{"formula": "H2CdO2", "case": "2D sheet, +1% in-plane biaxial strain", "xc": "DFT-r2SCAN", "total energy per atom referenced to zero strain [meV/atom]": 0.630, "average in-plane stress (tensile positive) [N/m]": 0.696}